Computed values

Formula & Space group & System & expt. & Functional & Remark & Surface energy [J/m²] \\
\hline
rock-salt LaSb & Fm-3m & (001) surface, 16.1 Å film & - & MACE-MPA-0 (machine-learned potential) & - & 0.47 \\
Al2GaSb3(11-20) & P3m1 & film 8.7 angstroms in thickness & - & PET-MAD-S 1.6 (machine-learned potential) & - & 0.63 \\
GeN2OSi(100) & P2_1 & film 14.4 angstroms in thickness & - & MACE-MPA-0 (machine-learned potential) & - & 1.59 \\
TaW(010) & Imma & film 9.1 angstroms in thickness & - & EAM (force field) & - & 2.26 \\
β-disodium disulfide(11-20) & - & film 11.2 angstroms in thickness & - & PBEsol & - & 0.43 \\
PtSiTi(110) & F-43m & film 10.4 angstroms in thickness & - & SCAN & doubtful: it includes the strain energy of another functional's geometry & 2.37 \\
Co2Fe(0001) & P-3m1 & film 6.2 angstroms in thickness & - & PBE & - & 2.17 \\
α-quartz silicon dioxide(0001) & - & film 9.2 angstroms in thickness & SiO2 (quartz, P3121): mean surface energy 0.78 J/m² (powder) & PBEsol & doubtful: it includes the strain energy of another functional's geometry & 2.29 \\
AsCd2I(11-20) & R3m & film 6.7 angstroms in thickness & - & PET-OMat-S (machine-learned potential) & - & 0.16 \\
ordered CdS0.5Se0.5(11-20) & R-3m & film 3.9 angstroms in thickness & - & r2SCAN & - & 0.46 \\
ordered Ga0.5Al0.5Sb(11-20) & R3m & film 13.0 angstroms in thickness & - & PBE & doubtful: it includes the strain energy of another functional's geometry & 0.50 \\
PbSnTe2 & C2/m & (010) surface, 6.9 Å film & - & r²SCAN+rVV10 & doubtful: it includes the strain energy of another functional's geometry & 0.59 \\
Ir2Pd & I4/mmm & (100) surface, 5.5 Å film & - & PBE & - & 2.50 \\
B31 nickel monosilicide(001) & - & film 11.3 angstroms in thickness & - & SevenNet-0 (machine-learned potential) & - & 1.44 \\
AgTaO3 & R-3c & (11-20) surface, 10.9 Å film & - & PBEsol & - & 0.91 \\
B27 titanium monosilicide(001) & - & film 7.4 angstroms in thickness & - & rev-vdW-DF2 & doubtful: it includes the strain energy of another functional's geometry & 2.68 \\
LaNbO8Si2(100) & I-4m2 & film 7.0 angstroms in thickness & - & SevenNet-l3i5 (machine-learned potential) & - & 0.44 \\
PdTe2 & P-3m1 & (10-10) surface, 7.1 Å film & - & rev-vdW-DF2 & doubtful: it includes the strain energy of another functional's geometry & 0.53 \\
PtSb2 & P-3m1 & (10-10) surface, 3.5 Å film & - & optB88-vdW & doubtful: it includes the strain energy of another functional's geometry & 0.74 \\
NbS & P-6m2 & (11-20) surface, 8.2 Å film & - & optB88-vdW & - & 1.49 \\
calcium fluoride hydride(110) & F-43m & film 11.6 angstroms in thickness & - & r2SCAN & doubtful: it includes the strain energy of another functional's geometry & 0.66 \\
InGaAsSb & P3m1 & (11-20) surface, 6.4 Å film & - & PET-OMat-S (machine-learned potential) & - & 0.29 \\
IrPd2NiGe2 & P4/nmm & (100) surface, 7.4 Å film & - & PBEsol & - & 1.60 \\
2H-zinc(II) sulfide(10-10) & - & film 6.7 angstroms in thickness & - & PET-OMat-S+D3(BJ) (machine-learned potential) & - & 0.61 \\
B1 lithium hydride(110) & - & film 12.6 angstroms in thickness & - & PBE+D4 & - & 0.92 \\
chalcopyrite CuInS2 & I-42d & (110) surface, 3.9 Å film & - & PBE & - & 0.32 \\
Al2NP & P3m1 & (11-20) surface, 3.5 Å film & - & PBE & - & 0.34 \\
GaTi2(10-10) & P6_3/mmc & film 11.6 angstroms in thickness & - & PBEsol & - & 2.35 \\
Pb2SSe & R-3m & (11-20) surface, 6.4 Å film & - & PBEsol & - & 0.61 \\
AgF2Li(10-10) & R-3m & film 5.1 angstroms in thickness & - & PET-MAD-S 1.6 (machine-learned potential) & - & 0.46 \\
cubic zirconium oxide sulfide(001) & - & film 5.7 angstroms in thickness & - & PBEsol & - & 1.29 \\
AlAs2Ga2Sb(010) & Cm & film 4.2 angstroms in thickness & - & PBE & - & 0.44 \\